MACE-MPA-0 (machine-learned potential) run on nickel gallium germanide Ni₂GaGe (P6₃/mmc, hexagonal) finished: elastic constant C44 = 12.09 GPa, Poisson's ratio (Hill average) = 0.384, longitudinal speed of sound in a polycrystal = 4.624 km/s, transverse speed of sound in a polycrystal = 2.006 km/s, elastic Debye temperature = 284.2 K
PET-OMAD-S+D3(BJ) (machine-learned potential) run on sodium lithium indium selenide NaLiIn₂Se₄ (I-4, tetragonal) finished: formation energy = -0.7 eV/atom
r2SCAN run on Rb2AcYTeS3 (Pm) (remark: doubtful) finished: mean electron effective mass = 0.57 m_e
HSE06 run on Fe-Ni compound FeNi₇ (Fm-3m, cubic) (remark: doubtful: the cell isn't fully relaxed) finished: calculated band gap = 0.0 eV